C6H11NO (space group C2/c) by r2SCAN+rVV10 -> Pugh's ductility index (B/G) 3.42, longitudinal speed of sound 3.60 km s⁻¹, shear wave velocity 1.65 km s⁻¹, average speed of sound 1.86 km s⁻¹, Debye temperature θ_D 276 K, lower limit of lattice thermal conductivity 0.96 W m⁻¹ K⁻¹